We ran PBEsol on Ca₇Ag₁₆HgTe₁₆ (space group C2) and found that its magnetic moment is 0.00 μ_B/atom.